Simulation summary

Task: estimate the rev-vdW-DF2 result for an ordered monolayer of the amine C18H39N (R-NH2 → RNH2*, R = octadecyl) on bare Cu(110) (5.58 molecules per nm², 1 per cell) (remark: not checked against measurements; a thicker slab binds a little more weakly).
Answer: grafting energy per molecule from the vapour onto the ungrafted surface (favourable when negative) -2.12 eV and ΔE_rxn per unit area (vs uncoated surface + gas, negative if exothermic) -11.8 eV/nm²

Task: estimate the optB88-vdW on rev-vdW-DF2 geometries result for an ordered monolayer of the sulfonic acid C12H26O3S (R-SO3H → RSO3* + H*, R = dodecyl, H* on a surface anion) on bare hex-La2O3(0001) (2.99 molecules/nm², 2 per cell) (remark: not checked against measurements; includes a rearrangement of the surface).
Answer: grafting energy per molecule from the vapour onto the ungrafted surface (favourable when negative) -3.99 eV

Task: estimate the optB88-vdW on rev-vdW-DF2 geometries result for an ordered monolayer of the phosphonic acid C4H11O3P (R-PO(OH)2 → RPO3H* + H*, R = butyl, H* on a surface anion) on clean GaN(10-10) (2.43 molecules/nm², 2 per cell) (remark: not checked against measurements; protons moved, so the layer isn't quite the equation's product).
Answer: grafting energy per molecule from the vapour onto the ungrafted surface (favourable when negative) -5.65 eV

Task: estimate the BEEF-vdW on rev-vdW-DF2 geometries result for an ordered monolayer of the carboxylic acid C12H22O2 (R-COOH → RCOO* + ½ H2, R = undec-10-enyl) on clean RuAl(110) (5.32 molecules/nm², 2 per cell) (remark: not checked against measurements; r2SCAN+rVV10's magnetism here may be an artefact).
Answer: grafting energy per molecule from the vapour onto the ungrafted surface (favourable when negative) -1.68 eV and work function Φ of the uncoated substrate 4.91 eV

Task: estimate the rev-vdW-DF2 result for an ordered monolayer of the thiol C18H38S (R-SH → RS* + H*, R = octadecyl, H* on a surface anion) on pristine m-ZrO2(001) (3.73 molecules/nm², 1 per cell) (remark: not checked against measurements; the surface may rebuild to a lower form).
Answer: grafting energy per molecule from the vapour onto the ungrafted surface (favourable when negative) -2.92 eV and ΔE_rxn per unit area (vs uncoated surface + gas, negative if exothermic) -10.9 eV/nm²

Task: estimate the BEEF-vdW on rev-vdW-DF2 geometries result for an ordered monolayer of the thiol C7H8S (R-SH → RS* + H*, R = benzyl, H* on a surface anion) on pristine m-HfO2(001) (3.79 molecules/nm², 2 per cell) (remark: not checked against measurements; the surface may rebuild to a lower form).
Answer: grafting energy per molecule from the vapour onto the ungrafted surface (favourable when negative) -1.14 eV

Q: What does r2SCAN+rVV10 on rev-vdW-DF2 geometries give for an ordered monolayer of the phosphonic acid C6H7O3P (R-PO(OH)2 → RPO3H* + ½ H2, R = phenyl) on bare Nb(110) (4.34 molecules per nm², 2 per cell) (remark: not checked against measurements)?
A: The grafting energy per molecule from the vapour onto the ungrafted surface (favourable when negative) is -3.62 eV and the work function Φ of the uncoated substrate is 4.68 eV.

Task: estimate the optB88-vdW on rev-vdW-DF2 geometries result for an ordered monolayer of the carboxylic acid C7HF5O2 (R-COOH → RCOO* + ½ H2, R = pentafluorophenyl) on clean W(110) (2.83 molecules/nm², 1 per cell) (remark: not checked against measurements; a carboxylate has bent over, and binds through its carbon too).
Answer: grafting energy per molecule from the vapour onto the ungrafted surface (favourable when negative) -2.72 eV